formula & system & functional & remark & result \\
\hline
freestanding Hf$_{0.5}$Zr$_{0.5}$O$_{2}$ membrane with (111) faces and 5 cation layers, derived from the polar oIII polymorph (Pca2_1) & polar c axis, layer-by-layer Hf/Zr ordering, 1 adsorbed H$_{2}$O per face per 45 Å² surface unit cell & r²SCAN+rVV10 & the same calculation in HSE06 missed its lab check; sensitive to the arrangement of H; the k-mesh can miss a band edge & ionisation energy (from the bulk band edge, polarization's positive face) 6.41 eV; ionisation energy (from the bulk band edge, polarization's negative face) 8.15 eV \\
isolated slab with 5 metal-atom layers built from bulk P42/nmc HfO$_{2}$ in the (101) orientation & planes indexed using lattice constants 3.6, 3.6, 5.2 Å, after adsorption of 2 H$_{2}$O on each face of the 45 Å² cell & one-shot HSE06 on r²SCAN+rVV10 orbitals and geometries & this method missed its lab check; it may have no barrier to the lower form; sensitive to the arrangement of H; only metastable; the k-mesh can miss a band edge & ionisation energy (from the bulk band edge, mean of both faces) 8.09 eV \\
freestanding ZrO$_{2}$ membrane with (100) faces and 6 cation layers, derived from the antipolar orthorhombic Pbca polymorph & indices referred to a 10.1 × 5.3 × 5.1 Å cell, 1 × (2 N substituting for 3 O) per 27 Å² surface cell on each side & one-shot HSE06 on r²SCAN+rVV10 orbitals and geometries & not checked against measurements; the k-mesh can miss a band edge & ionisation energy (mean of both faces) 5.83 eV; electron affinity (mean of both faces) 2.33 eV; calculated band gap (counting any surface states) 3.51 eV \\